removal of one neutral bromine atom from gaseous CBrI3⁻ to leave CI3⁻ by ωB97M-V//ωB97X-D3(BJ) (remark: not checked against measurements) → dissociation energy (T = 0 K) 1.69 eV
gas-phase dissociation NiF(dmap)⁺ → Ni(dmap) + F⁺, dmap: 1-dimethylamino-2-propoxo by ωB97M-V//ωB97X-D3(BJ) (remark: not checked against measurements) → dissociation energy (T = 0 K) 14.25 eV
cleavage of free TaCl2Br⁺ into TaClBr and Cl with the charge retained on the Cl fragment by ωB97M-V//ωB97X-D3(BJ) (remark: not checked against measurements; a ground state's spin is unsure) → dissociation energy (T = 0 K) 10.33 eV
the gas-phase dissociation TaF3Cl2⁻ → TaF2Cl2⁻ + F by ωB97M-V//ωB97X-D3(BJ) (remark: not checked against measurements) → dissociation energy (T = 0 K) 5.68 eV
CHClBrI⁻(g, loosely bound complex) → CHBrI⁻(g) + Cl(g) by ωB97M-V//ωB97X-D3(BJ) (remark: not checked against measurements) → dissociation energy (T = 0 K) 2.89 eV
the gas-phase dissociation CClBr2I⁻ → CClBrI⁻ + Br by ωB97M-V//ωB97X-D3(BJ) (remark: not checked against measurements) → dissociation energy (T = 0 K) 1.73 eV
the gas-phase dissociation RuBr2(CO)⁻ → RuBr(CO) + Br⁻ by ωB97M-V//ωB97X-D3(BJ) (remark: not checked against measurements; a ground state's spin is unsure) → dissociation energy (T = 0 K) 2.81 eV
gas-phase dissociation CoH(chd)⁺ (rearranged) → CoH + chd⁺, chd: 1,3-cyclohexadiene by ωB97M-V//ωB97X-D3(BJ) (remark: not checked against measurements; spin-contaminated) → dissociation energy (T = 0 K) 2.74 eV
gas-phase dissociation TeMe(NHMe)⁻ → TeMe⁻ + NHMe by ωB97M-V//ωB97X-D3(BJ) (remark: not checked against measurements; the ion is at best metastable) → dissociation energy (T = 0 K) 0.26 eV
the gas-phase dissociation InBr3(SMe2)⁺ (in loosely held pieces) → InBr2(SMe2)⁺ + Br by ωB97M-V//ωB97X-D3(BJ) (remark: not checked against measurements; DFT may falsely share the charge between the ion's pieces) → dissociation energy (T = 0 K) 0.95 eV
the gas-phase dissociation TiO(OH)⁻ → Ti(OH)⁻ + O by ωB97M-V//ωB97X-D3(BJ) (remark: not checked against measurements; a ground state's spin is unsure) → dissociation energy (T = 0 K) 7.06 eV
the gas-phase dissociation ZrH⁺ → Zr + H⁺ by ωB97M-V//ωB97X-D3(BJ) (remark: not checked against measurements; an atom's spin-orbit lowering may be too small) → dissociation energy (T = 0 K) 9.53 eV